Simulation summary

With r2SCAN, we obtain for monoclinic La₃Sn₂Zn₄ in C2/m a nearest neighbours (Zn–Zn) of 2.53 Å, a nearest neighbours (Zn–Sn) of 2.73 Å and a nearest neighbours (La–Zn) of 3.17 Å.